DFT results

crystal & symmetry & method & remark & result \\
\hline
Ta3NbMo2 & P4/mmm & r2SCAN+rVV10 & - & atomic volume 17 Å³/atom \\
CuAuCdGeS$_3$Te & P1, No. 1 & HSE06 & doubtful: it includes the strain energy of another functional's geometry & Cu$_2$CdGeS$_3$Te–Au$_2$CdGeS$_3$Te mixing energy (Cm endmembers as reference) 5.462 meV per atom \\